SnAuCa₂ (space group P4/mmm) | r²SCAN | mean Bader effective charge Q_B of Ca 1.36 e | mean Bader effective charge Q_B of Au -1.44 e | mean Bader effective charge Q_B of Sn -1.27 e
Ga₅Y (space group Cmmm) | r²SCAN | volume per atom 19 Å³ per atom